Computed values

Crystal, Space group, Method, Result
TmCoGe, Pnma, r2SCAN, average volume of thulium atoms by Bader partitioning 15.0 Å3; average volume of cobalt atoms by Bader partitioning 15.4 Å3; average volume of germanium atoms by Bader partitioning 20.5 Å3
Ba2Pt4GeAs3, P-4m2, r2SCAN, average volume of barium atoms by Bader partitioning 23.5 Å3; average volume of platinum atoms by Bader partitioning 22.6 Å3; average volume of germanium atoms by Bader partitioning 16.5 Å3; average volume of arsenic atoms by Bader partitioning 18.8 Å3
Ba2AuSb3, Fmmm, r2SCAN+rVV10, average volume of barium atoms by Bader partitioning 29.1 Å3; average volume of gold atoms by Bader partitioning 31.7 Å3; average volume of antimony atoms by Bader partitioning 37.6 Å3
Zr3Hg, Pm-3n, r2SCAN, average volume of zirconium atoms by Bader partitioning 19.1 Å3; average volume of mercury atoms by Bader partitioning 29.9 Å3